DFT results

compound, case, functional, remark, log10(k_f/s⁻¹) at 300 °C starting from the adsorbed pre-reaction complex, log10(k_f/s⁻¹) at 400 °C starting from the adsorbed pre-reaction complex
α-cristobalite SiO₂(101) at a hydroxyl coverage of 4.9 nm⁻² (one OH per silanol Si), "reaction O-WF5* + AcOH → O-WF4(OAc)* + HF (co-reactant's ligand exchange; following O-H* + WF6 → O-WF5* + HF; the grafted W is bonded to one O of the surface), 1.63 nm² cell", transition-state theory on HSE06-D3(BJ)//r²SCAN+rVV10, r2SCAN+rVV10 missed its lab check on barriers; a lower path may exist, 1.6, 3.0
H:Si(100)-2×1 with both atoms of every dimer singly terminated, "reaction Si-H* + InCl3 → Si-InCl2* + HCl (ligand exchange on a hydrogen-ended surface), 1.18 nm² cell", transition-state theory on rev-vdW-DF2//r²SCAN+rVV10, not checked against measurements; a higher saddle may lie on the way; other bonds change too, 5.3, 6.5